DFT results

rocksalt aluminum nitride | HSE06 | me* 0.38 m_0
YbNiAl (P-62m), (10-10) surface, 11.4 Å film | PBEsol (remark: doubtful) | N(E) within ~0.2 eV of EF 1.693 states/eV per atom
Sc3In2GaN6 (No. 164), point defect O_N (next to 3 Ga and 3 In), 1 in every 18 substituted | BEEF-vdW (remark: doubtful: it includes the strain energy of another functional's geometry) | ΔE_sub -2.9 eV
MoSn2O6(001) surface (No. 136), 9.7 Å slab | HSE06 | magnetic moment 0.0 Bohr magnetons per atom
MgHfZrAg, thin film exposing the (110) face, thickness of about 9 Å, with substitution of the outermost Ag by Au | LDA | E_vac − EF 4.0 eV
TaNi5(100) surface (No. 12), 11.4 Å slab | PBEsol | E_vac − EF 4.8 eV
BaAlSnH (No. 156) | PBEsol | hole eff. mass (directional harmonic avg.) 0.424 m_0 | VRH shear modulus G 33.73 GPa | isotropic Young's modulus in the Voigt–Reuss–Hill (VRH) scheme 80.14 GPa | second-order elastic constant C11 114.2 GPa | second-order elastic constant C12 26.27 GPa
NiC4N2H8O4 (No. 12) | HSE06 | magnetic moment 0.1 Bohr magnetons per atom
Ba5Ga2Al3Sn (No. 187), point defect Cd_Ga, 1 in every 6 substituted | r2SCAN | N(E) within ~0.4 eV of EF 0.371 states/eV per atom
Pd8Cu2In(100) surface (No. 12), 19.8 Å slab | r2SCAN | γ_surf 1.8 J m-2
LaAg8Cu4 (No. 12), point defect Au_Ag (14-fold site), 1 in every 16 substituted | r²SCAN+SOC (remark: doubtful: it includes the strain energy of another functional's geometry) | ΔE_sub -0.5 eV
RuSn2 (I4/mcm) | r²SCAN+rVV10 | calculated electronic band gap 0.0 eV
ordered Ge0.125Si0.875 (No. 1), point defect Al_Si (site 6 of 14), 1 in every 28 substituted | HSE06 | calculated largest spacing between adjacent energy levels near the Fermi level 0.896 eV | calculated HOMO-LUMO gap 0.000 eV
BaSiP2O8 (No. 12), point defect Ge_Si, 1 in every 4 substituted | r2SCAN | ΔE_sub 3.3 eV
Mg8SbAs3N2 (Amm2) | vdW-DF3-opt2 (remark: doubtful: it includes the strain energy of another functional's geometry) | ΔEf -0.6 eV per atom
ZnCd4Se5 (I-4) | Stillinger-Weber (force field) | V/N 27 Å³/atom
copper(I) nitrate (No. 167), point defect Cd_Cu, 1 in every 8 substituted | mBJ | optical reflectance for 589 nm light 66.02 % | refractive index n (λ = 589 nm) 0.434 | absorption index k at 589 nm 1.747 | refractive index n (λ = 193 nm) 1.641 | absorption index k at 193 nm 0.905
TaCrAlC (No. 187) | PET-OMat-S (machine-learned potential) | VRH shear modulus G 106.2 GPa | isotropic Young's modulus in the Voigt–Reuss–Hill (VRH) scheme 260.4 GPa | second-order elastic constant C11 292.9 GPa | second-order elastic constant C12 89.08 GPa | second-order elastic constant C13 98.75 GPa | second-order elastic constant C33 267.0 GPa
MoRh2Cu (I4/mmm), (100) surface, 3.8 Å film | r2SCAN | calculated electronic band gap 0.0 eV
Hf5Se6Te4 (Cm), sheet, 1 layer | LDA (remark: doubtful: it includes the strain energy of another functional's geometry) | ΔEf -1.1 eV per atom
tin ditelluride (No. 166), two-dimensional (2D) nanosheet, thickness of 2 layers | rev-vdW-DF2 | cleaving energy 0.4 J m-2
ScZr8(001) surface (No. 139), 6.6 Å slab | HSE06 | N(E) within ~0.2 eV of EF 1.449 states/eV per atom
cesium copper tribromide (No. 139) | PBEsol | ΔEf -1.1 eV per atom
Au8Sb(110) surface (No. 139), 12.6 Å slab | optB88-vdW | N(E) within ~0.2 eV of EF 0.392 states/eV per atom